Simulation summary

crystal & case & theory & remark & barrier height from the adsorbed reactant to the transition state [eV] \\
\hline
reaction Mo(CH2CHCH2)Cp(CO)2* → Mo(cyclo[CCHCHCHCH])(CH2CHCH2)(CO)2* + H* on Mo(110) precovered with 2.9 CH2CHCH2 per nm² & 1.75 nm² cell & optB88-vdW//rev-vdW-DF2 & the same calculation in rev-vdW-DF2 missed its lab check on clean surfaces' barriers; the layer rearranges into a higher form than its reference, and a lower one may exist; an adsorbed state may be short-lived; the search may have missed a lower arrangement of the layer & 1.10 \\
Ru(c-CCHCHCHCH)* → Ru* + c-CCHCHCHCH* on Ru(0001) & - & RPBE//rev-vdW-DF2 & - & 0.79 \\